When SrFe2SiP (I4mm) is calculated with vdW-DF-cx, the volume is 16.0 Å³ per atom.
We ran DD-RSH-CAM+SOC on Sc3Bi2AgSe8 (R3m) and found that its calculated band gap is 1.24 eV.
We ran LDA on Al2GeSi (Cm) (remark: doubtful) and found that its mean Fermi velocity is 8.779 10⁵ m/s.
We ran optB88-vdW on AlMg6Sn (P4/mmm, tetragonal) (fixed Mg6GaAl cell) and found that its calculated band gap is 0.00 eV.
When In2O6SiZn (R3, rhombohedral) is calculated with RPA@r²SCAN, the formation energy is -2.10 eV per atom.
We ran PBEsol on Ag8CuNi (Cmmm, orthorhombic) (under biaxial strain of +3% in the (001) plane, other dimensions fixed) and found that its lowest optical phonon at the zone centre (negative if imaginary) is 57.04 cm⁻¹.
When TiTaNbIr (F-43m) (-1.5% biaxial strain in the (001) plane, other dimensions held) is calculated with PBEsol, the density of states within about 0.2 eV of the Fermi level is 0.695 states/eV per atom, the mean Fermi velocity is 3.865 10⁵ m/s, the energy relative to the unstrained cell is 11.91 meV/atom and the mean in-plane stress, positive in tension is -8.467 GPa.
When NiRh2Sb (I4/mmm, tetragonal) is calculated with SevenNet-l3i5 (machine-learned potential), the lowest optical phonon at the zone centre (negative if imaginary) is 109.4 cm⁻¹.
We ran MACE-MPA-0 (machine-learned potential) on Ag2LaY3 (P4/mmm, tetragonal) and found that its volume is 27.8 Å³ per atom.
When Hf2N2S (P-3m1, trigonal) (+2.25% uniaxial deformation along [0001], cell otherwise fixed) is calculated with N12, the calculated smallest direct gap is 2.012 eV.
When BaCuIn3 (Pm-3m) is calculated with PBEsol+SOC, the density of states within about 0.2 eV of the Fermi level is 0.685 states/eV per atom.
We ran PBEsol on Co2NiSn2 (P3m1, trigonal) and found that its resistivity times mean free path, ρλ (in the basal plane) is 9.735 10⁻¹⁶ Ω m², its resistivity times mean free path, ρλ (along c) is 21.30 10⁻¹⁶ Ω m², its Poisson's ratio (Hill average) is 0.314, its longitudinal speed of sound in a polycrystal is 5.191 km/s, its transverse speed of sound in a polycrystal is 2.704 km/s and its elastic Debye temperature is 365.7 K.
We ran r2SCAN on AuCuPd2V6 (Amm2, orthorhombic) and found that its formation energy is -0.13 eV per atom.
We ran PET-MAD-S 1.6 (machine-learned potential) on AsLaZr (P4/nmm, tetragonal) and found that its volume is 24.7 Å³ per atom.
We ran PBEsol on Ta3MnRh4 (I4/mmm) and found that its calculated band gap is 0.00 eV.
When Al2InN4Sc (P2/m, monoclinic) is calculated with OFR2, the calculated smallest direct gap is 2.083 eV.
When Ga2NiRh3 (Cmmm, orthorhombic) is calculated with optPBE-vdW, the density of states within about 0.2 eV of the Fermi level is 0.883 states/eV per atom, the spin polarisation near the Fermi level is -30.93 % and the largest spin moment on one atom is 0.555 μB.
We ran r2SCAN on BaCa2O2SrTe2 (P3m1, trigonal) and found that its formation energy is -2.28 eV per atom.
We ran evGW@r²SCAN on ordered Al1.5In0.5S3 (R3, rhombohedral) (fixed Sc3InS6 cell) and found that its calculated smallest direct gap is 2.363 eV.
We ran PET-MAD-S 1.6 (machine-learned potential) on As4Ga7PSb2 (R3m, rhombohedral) and found that its formation energy is -0.36 eV per atom.
We ran optB88-vdW on NbSi4Ti3 (Pm, monoclinic) and found that its density of states within about 0.2 eV of the Fermi level is 0.518 states/eV per atom.
We ran HSE06 on GaMoSb (I4mm, tetragonal) and found that its density of states within about 0.4 eV of the Fermi level is 0.092 states/eV per atom.
When La3SbTe2 (Immm, orthorhombic) is calculated with PBEsol, the volume is 33.0 Å³ per atom.
We ran PET-OMAD-S (machine-learned potential) on FLi2O2Sc (P-3m1, trigonal) and found that its bulk modulus is 96 GPa.
When ordered BaSe0.25Te0.75 (Pmmm, orthorhombic) (under 3 GPa) is calculated with mTASK, the calculated band gap is 3.21 eV.
We ran r2SCAN on C4GePb2Si3 (I-4m2, tetragonal) (fixed Sn2Si3C4Ge cell) and found that its density of states within about 0.2 eV of the Fermi level is 0.077 states/eV per atom.
When LaTe4Tl2Y (P2/m, monoclinic) is calculated with PET-MAD-S 1.6 (machine-learned potential), the formation energy is -1.32 eV per atom.
When CdS3Se2Sn4 (I4mm, tetragonal) is calculated with SevenNet-0 (machine-learned potential) (remark: without LO-TO splitting), the highest zone-center phonon is 229 cm⁻¹.
We ran PBEsol on NY3Zn (Pm-3m, cubic) (remark: without LO-TO splitting) and found that its highest zone-center phonon is 403 cm⁻¹.
We ran r2SCAN on I6In2Pb (R3, rhombohedral) and found that its volume is 43.0 Å³ per atom.
When AlRuTa2 (Immm, orthorhombic) is calculated with MACE-MPA-0 (machine-learned potential), the volume is 16.2 Å³ per atom.
When Cu2NbRu4Ta (I4/mmm, tetragonal) is calculated with r2SCAN, the formation energy is -0.13 eV per atom.